First-principles data

Within r2SCAN+rVV10 and r2SCAN, Ag2 K1 S4 Sb1 in No. 121 is found to have a ν of the strongest IR band of 379 cm-1, an intensity of the strongest infrared line of 462 km/mol, a total IR intensity of 1543 km/mol and a maximum polar-mode LO frequency ω_LO of 392 cm-1.
Cu1 Fe1 O5 P1 in No. 62 was studied in r2SCAN+U and HSE06, where its ν of the strongest IR band equals 967 cm-1, its intensity of the strongest infrared line equals 1363 km/mol, its total IR intensity equals 7377 km/mol and its maximum polar-mode LO frequency ω_LO equals 1177 cm-1.
Within r2SCAN+rVV10 and HSE06, CuC₄N₂H₄Cl₂ in No. 12 is found to have a ν of the strongest IR band of 1433 cm-1, an intensity of the strongest infrared line of 310 km/mol, a total IR intensity of 1225 km/mol and a maximum polar-mode LO frequency ω_LO of 3226 cm-1.
Within r2SCAN+U and HSE06, Ca1 Fe1 O5 Ta1 in No. 15 is found to have a ν of the strongest IR band of 528 cm-1, an intensity of the strongest infrared line of 1897 km/mol, a total IR intensity of 10066 km/mol and a maximum polar-mode LO frequency ω_LO of 825 cm-1.
F1 Li1 in No. 225 was studied in r²SCAN, where its ν of the strongest IR band equals 319 cm-1, its intensity of the strongest infrared line equals 626 km/mol, its total IR intensity equals 626 km/mol and its maximum polar-mode LO frequency ω_LO equals 659 cm-1. Experimentally, it has a zone-centre LO phonon of 662 cm⁻¹ (cubic).
Within r2SCAN+U and HSE06, Ca1 F5 Fe1 in No. 14 is found to have a ν of the strongest IR band of 520 cm-1, an intensity of the strongest infrared line of 405 km/mol, a total IR intensity of 2377 km/mol and a maximum polar-mode LO frequency ω_LO of 662 cm-1.
F4 Zr1 in No. 84 was studied in r²SCAN, where its ν of the strongest IR band equals 468 cm-1, its intensity of the strongest infrared line equals 402 km/mol, its total IR intensity equals 2442 km/mol and its maximum polar-mode LO frequency ω_LO equals 644 cm-1.
Bi1 Sb1 Te3 in No. 10 was studied in r2SCAN+rVV10 and r2SCAN, where its ν of the strongest IR band equals 63 cm-1, its intensity of the strongest infrared line equals 1432 km/mol, its total IR intensity equals 3323 km/mol and its maximum polar-mode LO frequency ω_LO equals 155 cm-1.
Within r²SCAN, Ba2CuScO4 in P4/mmm is found to have a ν of the strongest IR band of 294 cm-1, an intensity of the strongest infrared line of 1767 km/mol, a total IR intensity of 6475 km/mol and a maximum polar-mode LO frequency ω_LO of 728 cm-1.
Within r²SCAN, N3 Nb1 Sr2 in No. 15 is found to have a ν of the strongest IR band of 700 cm-1, an intensity of the strongest infrared line of 1978 km/mol, a total IR intensity of 7227 km/mol and a maximum polar-mode LO frequency ω_LO of 916 cm-1.
K2 Mn1 Te2 in No. 72 was studied in r2SCAN+rVV10 and HSE06, where its ν of the strongest IR band equals 177 cm-1, its intensity of the strongest infrared line equals 146 km/mol, its total IR intensity equals 484 km/mol and its maximum polar-mode LO frequency ω_LO equals 207 cm-1.
Within r2SCAN+rVV10 and r2SCAN, BaCa2SbAs in P4mm is found to have a ν of the strongest IR band of 158 cm-1, an intensity of the strongest infrared line of 381 km/mol, a total IR intensity of 1097 km/mol and a maximum polar-mode LO frequency ω_LO of 286 cm-1.